{"formula": "SrScInSnO6", "sg": "R3", "xc": "HSE06 hybrid DFT", "energy of formation [eV/atom]": -2.5}
{"formula": "Mn4C5", "sg": "I4/m", "xc": "r2SCAN meta-GGA", "volume [Å³/atom]": 9}